Computed values

formula & space group & case & theory & result \\
\hline
In$_{3}$Ni$_{2}$ (0001) surface & P-3m1, no. 164 & film thickness 16.1 Å & GGA-PBE & surface energy 1.01 J/m2 \\
Mg6SbP2As & C2/m & - & PET-OMat-S (machine-learned potential) & shear modulus (Hill average) 30.24 GPa; Young's modulus (Hill average) 75.58 GPa; highest zone-centre vibration of the computed cell 344.7 cm⁻¹ \\